Simulation summary

Calculations on trigonal MnFeGe in P$\bar{3}$m1 with DFT (r2SCAN) yield a theoretical density of 7.74 g/cm³, an energy above the lowest-energy combination of other phases of 97 meV/atom, a cohesive energy per atom of 3.98 eV atom⁻¹ and a DOS at E$_F$ of 0.57 per eV per atom.